Computed values

crystal  case  functional  remark  result
InGaZnO₄ in a low-density amorphous state at 4.75 g/cm³  Ga atom (bonded to 4 O; 3.54 Å from the defect) at an O vacancy holding two H (charge 0; as two H on metals; the missing O was bonded to 2 In, 1 Ga and 1 Zn; nearest metals In at 2.0 Å, Ga at 2.3 Å, In at 2.5 Å, Zn at 2.5 Å and Zn at 3.4 Å)  DFT (r2SCAN)  such values missed their lab check; a learned potential made the glass; the sign means little, as η is near 1  ⁷¹Ga C_Q -18.2 MHz; EFG asymmetry parameter η 0.91
amorphous Ga2O3  Ga atom (bonded to 4 O; 2.76 Å from the defect) at an O vacancy holding one H (charge -1; as H on metal; the missing O was bonded to 3 Ga; nearest metals Ga at 1.7 Å, Ga at 1.9 Å, Ga at 2.3 Å, Ga at 3.4 Å and Ga at 3.6 Å)  LAK on r²SCAN geometries  such values missed their lab check; a learned potential made the glass; metals trap two of the electrons, and in HSE06 such forms are almost never as stable as charge +1  ⁷¹Ga C_Q 20.6 MHz